Au3Ga4Sr2Zn in P-4m2, neutral strontium vacancy defect, supercell size: 40 atoms, reference: pure elements by TM (remark: doubtful: it includes the strain energy of another functional's geometry) -> defect formation energy 3.87 eV